Calculated properties

When Pd₂₀Ag₃Au (space group I4/mmm, tetragonal) is calculated with EAM (force field), the shear sound speed (polycrystalline) is 1.922 km/s and the θD from the mean sound velocity is 261.7 K.

We ran PET-OMat-S+D3(BJ) (machine-learned potential) on Rb2Pt4Se3S3 (space group P1) and found that its shear sound speed (polycrystalline) is 1.494 km/s and its θD from the mean sound velocity is 170.2 K.